When LaRhGeSi2 (I4mm) is calculated with r2SCAN meta-GGA, the permittivity at 633 nm (ε1) is 0.14 and the permittivity at 633 nm (ε2) is 20.
We ran r2SCAN+rVV10 on Mn₃LiSe₂S₄ (P-3m1, No. 164) and found that its permittivity at 633 nm (ε1) is 5.7 and its permittivity at 633 nm (ε2) is 12.
When GaMn₄Ta₃ (P4/mmm, No. 123) is calculated with r2SCAN meta-GGA, the permittivity at 633 nm (ε1) is 7.5 and the permittivity at 633 nm (ε2) is 29.
When SnGa₄ (I4/mmm, No. 139) is calculated with r2SCAN meta-GGA, the permittivity at 633 nm (ε1) is -43 and the permittivity at 633 nm (ε2) is 35.
When In₂Mg₄Sr₃ (C2/m, No. 12) is calculated with r2SCAN meta-GGA, the permittivity at 633 nm (ε1) is -8.1 and the permittivity at 633 nm (ε2) is 9.6.
When Ag₂Ca₃Ge₃ (Cmcm, No. 63) is calculated with r2SCAN meta-GGA, the permittivity at 633 nm (ε1) is 8.4 and the permittivity at 633 nm (ε2) is 18.
When TiSeS (P2₁/m, No. 11) is calculated with r2SCAN+rVV10, the permittivity at 633 nm (ε1) is -2.0 and the permittivity at 633 nm (ε2) is 15.
When Au4Al3Sn (Pmm2) is calculated with r2SCAN meta-GGA, the permittivity at 633 nm (ε1) is -15 and the permittivity at 633 nm (ε2) is 22.
When nickel trialuminide (Cmcm, No. 63) is calculated with r2SCAN meta-GGA, the permittivity at 633 nm (ε1) is -9.0 and the permittivity at 633 nm (ε2) is 25.
We ran r2SCAN meta-GGA on GaIn₂F₈ (C2/m, No. 12) and found that its permittivity at 633 nm (ε1) is 0.00 and its permittivity at 633 nm (ε2) is 0.17.
We ran r2SCAN meta-GGA on PdCsH₂ (Cmcm, No. 63) and found that its permittivity at 633 nm (ε1) is 3.4 and its permittivity at 633 nm (ε2) is 0.93.
We ran r2SCAN meta-GGA on Zn₂Mn₆CN (P4/mmm, No. 123) and found that its permittivity at 633 nm (ε1) is 7.1 and its permittivity at 633 nm (ε2) is 17.
We ran r2SCAN+rVV10 on BiSn₂Sr₂ (Cmmm, No. 65) and found that its permittivity at 633 nm (ε1) is 9.8 and its permittivity at 633 nm (ε2) is 16.
We ran r2SCAN meta-GGA on Rh₂Ca₂B (C2/c, No. 15) and found that its permittivity at 633 nm (ε1) is 0.78 and its permittivity at 633 nm (ε2) is 18.
We ran r2SCAN meta-GGA on CoIr7 (Fm-3m) and found that its permittivity at 633 nm (ε1) is -21 and its permittivity at 633 nm (ε2) is 36.
We ran r2SCAN+rVV10 on La2SnBi6 (C2/m) and found that its permittivity at 633 nm (ε1) is -7.9 and its permittivity at 633 nm (ε2) is 26.